Task: estimate the LAK on r2SCAN geometries result for an O atom (bonded to 4 In at 2.15 to 2.28 Å) in amorphous InGaZnO<sub>4</sub> with a low mass density of 5.53 g cm⁻³ (pristine structure from quench run 8) (remark: such values missed their lab check; a learned potential made the glass).
Answer: quadrupole coupling C_Q of ¹⁷O 3.07 MHz